Calculated properties

[r2SCAN meta-GGA] Si dangling bond (backed by two N and one O) with added O near the interface of Si2N2O on Si(001), 3.4 Å into the amorphous Si2N2O from interface 2 (remark: one site in one model; shallow levels aren't counted; a lower structure may be missing; the passivant also bonds to other atoms): charge state stable for all Fermi levels in the Si band gap = -1 e
[r2SCAN meta-GGA] polar orthorhombic (Pca21) HfO2 with Ti on 12.5% of the cation sites, (001) film at 0% biaxial strain, one quasi-random Hf28Ti4O64 cell, uniform polarization reversal through the tetragonal structure (remark: not checked against measurements): energy of the switched state referenced to the as-built state, dopants staying on the same sites = 3.6 meV per formula unit, Ps = ΔP/2 along the c axis = 50.6 μC/cm2
[rev-vdW-DF2//r2SCAN+rVV10] restructured fluorinated (10-10)-oriented wurtzite ZnO surface with F, after exchanging 0.7 × 10¹⁴ O atoms/cm² for 2 F apiece, reaction O(surface) + F2(g) → 2 F(surface) + 1/2 O2(g), 1.34 nm² cell (remark: not checked against measurements): average ΔE of reaction over the coverage range from zero to the present coverage = -3.61 eV
[r2SCAN+rVV10] pristine Al(111), band of the rock of CH3 bonded to Si (mixed with the antisymmetric Si-C stretch of CH3 bonded to Si; the 2nd highest in wavenumber of 3 such; 2 modes per cell) at the reacting site after the step SiMe3(NMe2) → SiMe3* + NMe2*, 1.1 nm² cell (remark: such values missed their lab check in r2SCAN+rVV10; the product may have lower forms): ν̃_harm of the band's lowest-wavenumber component = 717 1/cm, ω_harm (highest mode of the band) = 730 1/cm
[r2SCAN+rVV10//rev-vdW-DF2] reaction Si2H6* → SiH3SiH2* + H* on Si-terminated MnP-type RhSi(011) (axes b < a < c) precovered with 4.4 PF3 per nm², 1.58 nm² cell (remark: the same calculation in rev-vdW-DF2 missed its lab check on clean surfaces' barriers; the clean surface was searched harder than the layer; it binds differently on the clean surface; the top lies below the separated reactants or products): change in transition-state energy from the clean surface, with both energies relative to the gas = 0.65 eV
[r2SCAN+rVV10] SiO2(101) (α-cristobalite, 4.9 single silanols/nm²), band of the bend of OH bonded to Si (mixed with the motion of the slab's own bonds; Si-O stretch of OH bonded to Si; 2 modes per cell) at the reacting site before the step O-HfCl3* + H2O → O-HfCl2(OH)* + HCl (earlier: HfCl4 binds at O-H and loses Cl as HCl), 1.6 nm² cell (remark: such values missed their lab check in r2SCAN+rVV10; less sure, as it couples to atoms that were held): intensity-weighted harmonic frequency ΣI_iω_i/ΣI_i = 864 1/cm
[RPBE//rev-vdW-DF2] CH2CH2OH on CH2CHCHCH2/Mo(110) at a precoverage of 1.8 CH2CHCHCH2/nm², 1.12 nm² cell (remark: the same calculation in rev-vdW-DF2 missed its lab check on clean surfaces; the layer has a lower arrangement that the search missed): E_form (ref. CH4(g), H2O(g), H2(g)) = 2.54 eV, change in adsorption energy relative to the clean surface (positive = weaker binding) = 0.34 eV
[ωB97M-V/SMD//B3LYP-D4] aqueous cleavage of the Si-Sb bond of SiH2(OH)-SbH2 (a cluster model of antimony-doped silicon) by F⁻ with NH4⁺, 3 further explicit waters, etchant at 1 mol/L, its parts already together, associative path (remark: this method missed its lab check; the vibrations don't confirm a saddle): largest free energy barrier at 25 °C measured from the reactants or any preceding minimum = 40.2 kJ/mol, log₁₀(k_TST/s⁻¹) per bond (25 °C, [preassociated etchant] = 1 M) = 5.8
[r2SCAN meta-GGA] amorphous ternary oxide containing gallium and zinc in a mole ratio of 2 to 1, Zn atom (bonded to 4 O; 3.00 Å from the defect) at an O vacancy holding one H (charge +1; as H on metal; the missing O was bonded to 2 Ga and 1 Zn; nearest metals Ga at 1.7 Å, Zn at 3.0 Å, Ga at 3.0 Å, Ga at 3.2 Å and Ga at 3.5 Å) (remark: such values missed their lab check; a learned potential made the glass; includes a lasting rearrangement of the glass): C_Q (e²qQ/h) of ⁶⁷Zn = 31.6 MHz, EFG tensor asymmetry = 0.73
[HSE06 on r2SCAN geometries] In-Ga-Zn oxide (amorphous, 1:2:1 metal atomic ratio), O atom (neighbours Zn at 1.94 Å (which has 4 O), Ga at 1.98 Å (5 O), Zn at 2.08 Å (4 O), Ga at 2.15 Å (5 O); 2.52 Å from the defect) at an O vacancy (charge +2; the missing O was bonded to 1 In and 2 Zn; nearest metals Zn at 2.0 Å, In at 2.0 Å, Zn at 2.1 Å, Ga at 3.5 Å and In at 3.7 Å) (remark: such values missed their lab check; a learned potential made the glass; includes a lasting rearrangement of the glass): electric quadrupole coupling constant C_Q of the O-17 nucleus = 5.12 MHz, EFG tensor asymmetry = 0.20
[r2SCAN+rVV10] amorphous HfAl2O5, reaction Al-O + HCl → Al-Cl + H-O of one molecule with one Al-O bond, at one 1.85 Å bond picked as typical, with the attacked Al bonded to 4 O, and the leaving O to 3 Al at angles of 119° and 121° to the bond (remark: this method missed its lab check on reaction energies; a learned potential made the glass; other bonds change too; the search is unsure in glasses with a metal; the molecule falls apart with no barrier; includes a lasting rearrangement of the glass): reaction energy ΔE referenced to the isolated molecule and the bare glass, negative if favorable = 1.72 eV
[r2SCAN molecular dynamics] rearranged form of amorphous Si3N4 with F and NH, one impact of a neutral 25 eV Br atom, incident along the normal, aimed at a point 0.1 Å from the highest Si atom, on a line that passes 0.69 Å from F 0.6 Å above the top and 0.10 Å from Si 0.8 Å below the top, slab at 0 K (remark: not checked against measurements; one trajectory, not a mean; a learned potential made the glass): relaxed depth of the retained Br under the host's uppermost atom, negative when above = -0.9 Å, number of bonds of the slab remaining broken among retained atoms, after relaxation = 4, number of new slab bonds among the atoms that stay, after relaxing = 3
[DD-PBE0 on HSE06 geometries] monoclinic HfO2 in P21/c, Lu on Hf's site next to a vacancy of O, charge 0, spin 1/2, on the O site with 3 Hf at a mean 2.08 Å, about C1 symmetry, nucleus: O with 3 Hf at 2.10 to 2.26 Å and 1 Lu at 2.27 Å, 4.48 Å from the atom with the most spin: ¹⁷O Fermi contact term = -10.4 MHz, anisotropic ¹⁷O hyperfine coupling constant b (A∥ = a + 2b) = -3.76 MHz, ¹⁷O NQCC = 1.51 MHz, Voronoi atomic spin population ρ = 0.050 electrons
[r2SCAN ΔSCF on r2SCAN+rVV10 geometries] bare W(110) surface, surface W atom (bonded to 10 W, and to Cl of the adsorbate; 0.1 Å above the adsorbate-free surface's top heavy atom; one of 2 alike) beside intact adsorbed Si(nPr)Cl3, coverage 0.88 per nm² (remark: its lab check passed, but had no case like this; at best metastable, as a reacted form is lower): BE(W 4f7/2) relative to the Fermi edge with single-line experimental calibration = 31.22 eV, ΔBE(W 4f7/2) vs. the substrate peak = -0.17 eV, initial-state contribution to the substrate-referenced tungsten 4f7/2 binding-energy shift = 0.00 eV, W 4f7/2 core-level shift from the substrate line (final-state part only) = -0.17 eV
[HSE06-D3(BJ) on r2SCAN+rVV10 geometries] bilayer of GaSe-type GaInS2 (S-In-Ga-S from the bottom) on GaSe sliding from AbbA BccB to AbbA CaaC stacking, sites lettered from the bottom, anions in capitals, strained to a common lattice (remark: not checked against measurements): change in the electrostatic potential step (top vacuum minus bottom vacuum) = 8.3 mV, reversible 2D polarisation P⊥ (half the absolute change in perpendicular dipole moment per unit area) = 0.037 pC/m
[LAK on r2SCAN geometries] In-Ga-Zn oxide (amorphous, 1:3:6 metal atomic ratio), O atom (bonded to 2 Ga and 1 Zn; 3.83 Å from the defect) at interstitial H (charge -1; as H on metal; nearest metals Zn at 1.6 Å, Zn at 1.8 Å, Zn at 2.6 Å, Ga at 2.9 Å and Ga at 3.4 Å) (remark: such values missed their lab check; a learned potential made the glass; usually not the lowest form at this charge; includes a lasting rearrangement of the glass): electric quadrupole coupling constant C_Q of the O-17 nucleus = 5.61 MHz